{"compound": "La3Zn2Al", "space_group": "P-3m1", "method": "DFT (r2SCAN)", "real part ε1 of the complex permittivity for 633 nm light": -3.3, "imaginary part of the relative permittivity at 633 nm": 22}
{"compound": "YMgZn4", "space_group": "F-43m", "method": "DFT (r2SCAN)", "real part ε1 of the complex permittivity for 633 nm light": -22, "imaginary part of the relative permittivity at 633 nm": 29}
{"compound": "Hf7Sb2As2", "space_group": "Imm2", "method": "DFT (r2SCAN)", "real part ε1 of the complex permittivity for 633 nm light": 3.3, "imaginary part of the relative permittivity at 633 nm": 20}
{"compound": "Nb2W3Mo6", "space_group": "C2/m", "method": "DFT (r2SCAN)", "real part ε1 of the complex permittivity for 633 nm light": -3.3, "imaginary part of the relative permittivity at 633 nm": 29}
{"compound": "Ba3In2Si3", "space_group": "Cmcm", "method": "DFT (r2SCAN)", "real part ε1 of the complex permittivity for 633 nm light": 13, "imaginary part of the relative permittivity at 633 nm": 20}
{"compound": "ZrNiZnIn", "space_group": "F-43m", "method": "DFT (r2SCAN)", "real part ε1 of the complex permittivity for 633 nm light": 5.0, "imaginary part of the relative permittivity at 633 nm": 14}
{"compound": "CaLaMgAg", "space_group": "P4mm", "method": "DFT (r2SCAN)", "real part ε1 of the complex permittivity for 633 nm light": -6.4, "imaginary part of the relative permittivity at 633 nm": 11}
{"compound": "BaIrPd2Ga4", "space_group": "R-3m", "method": "DFT (r2SCAN)", "real part ε1 of the complex permittivity for 633 nm light": -1.6, "imaginary part of the relative permittivity at 633 nm": 14}